Calculated properties

formula, space group, case, functional, remark, formation enthalpy [eV]
ZrPd14Sn, "P4/mmm, tetragonal", "neutral missing Pd atom (v_Pd) (site 4 of 5), 32-atom cell, from the pure elements", r2SCAN+SOC, doubtful: it includes the strain energy of another functional's geometry, 1.06
In3GaSe4, "P1, triclinic", "neutral missing Se atom (v_Se) (site 2 of 8), 32-atom cell, from the pure elements", PET-OMat-S+D3(BJ) (machine-learned potential), -, 2.21
Sn5Ge11, "P1, triclinic", "neutral missing Ge atom (v_Ge) (site 11 of 11), 48-atom cell, Ge-rich", BEEF-vdW, doubtful: it includes the strain energy of another functional's geometry, -0.21
Ru3PtPd2Si3, "Pm, monoclinic", "neutral antisite Si on the Pd sublattice (Si_Pd) (3-fold site), 36-atom cell, from the pure elements", PBEsol, "doubtful: the cell, or its vacuum, may be too small for this result", -0.16
ZnIn2VO6, P1, "neutral In vacancy (site 1 of 2), 30-atom cell, from the pure elements", r2SCAN, -, 2.68
Hf5Fe2Au, "I4/mcm, tetragonal", "neutral missing Au atom (v_Au), 32-atom cell, from the pure elements", r2SCAN, -, 2.68
Fe3Co7Pd2, Pmmm, "neutral H interstitial, 36-atom cell, from the pure elements", r2SCAN, -, 0.26
Ga4PAs3, Pm, "neutral P vacancy (site 1 of 2), 32-atom cell, from the pure elements", PBEsol, -, 3.02
LaYGa2Al2, P-3m1, "neutral La interstitial, 24-atom cell, from the pure elements", LDA, doubtful: it includes the strain energy of another functional's geometry, 1.28
Pd9AgSn2, P4/mmm, "neutral C interstitial, 24-atom cell, from the pure elements", PBEsol, -, 1.26
HfTi3N, "Pmn21, orthorhombic", "neutral Hf self-interstitial (Hf_i), 30-atom cell, from the pure elements", PET-OMAD-S (machine-learned potential), -, 3.07
ScInAlN3, "P3m1, trigonal", "neutral antisite Sc on the In sublattice (Sc_In) (site 1 of 2), 36-atom cell, from the pure elements", vdW-DF-cx, doubtful: it includes the strain energy of another functional's geometry, -4.10
MoCuAl10, P-1, "neutral Al vacancy (next to 10 Al, 1 Cu and 1 Mo), 36-atom cell, from the pure elements", HSE06, doubtful: it includes the strain energy of another functional's geometry, 0.25
InGa6As4Sb3, "P1, triclinic", "neutral missing Sb atom (v_Sb) (site 1 of 3), 28-atom cell, from the pure elements", PET-OMat-S+D3(BJ) (machine-learned potential), -, 2.33
UPdIn, "P31m, trigonal", "neutral missing U atom (v_U), 27-atom cell, from the pure elements", rVV10, doubtful: it includes the strain energy of another functional's geometry, 1.21
Ca2AsH, "Cmcm, orthorhombic", "neutral missing Ca atom (v_Ca) (8-fold site), 32-atom cell, from the pure elements", GAM, doubtful: it includes the strain energy of another functional's geometry, 2.74